Au4InGaSn2 (Imma), 119Sn Mössbauer spectrum | r2SCAN | mean isomer shift δ with respect to CaSnO3 or SnO2 2.50 mm/s
Sn4PdLa (Cmcm), tin-119 Mössbauer spectra | r2SCAN | mean isomer shift δ with respect to CaSnO3 or SnO2 2.26 mm/s
Sn4AuTe2Se (P2/m), tin-119 Mössbauer spectra | r²SCAN+rVV10 | mean isomer shift δ with respect to CaSnO3 or SnO2 3.04 mm/s
Sn4In3MgSr2 (P-4m2), tin-119 Mössbauer spectra | r2SCAN | mean isomer shift δ with respect to CaSnO3 or SnO2 2.19 mm/s
Sn2Cu3Sr (C2/m), tin-119 Mössbauer spectra | r2SCAN | mean isomer shift δ with respect to CaSnO3 or SnO2 1.84 mm/s
Sn3Cu5Ca4 (Cm), tin-119 Mössbauer spectra | r2SCAN | mean isomer shift δ with respect to CaSnO3 or SnO2 1.83 mm/s
Sn3Ir4MgLa2 (P-4m2), tin-119 Mössbauer spectra | r2SCAN | mean isomer shift δ with respect to CaSnO3 or SnO2 1.51 mm/s
Sn2AlCa3 (Pnma), tin-119 Mössbauer spectra | r2SCAN | mean isomer shift δ with respect to CaSnO3 or SnO2 1.87 mm/s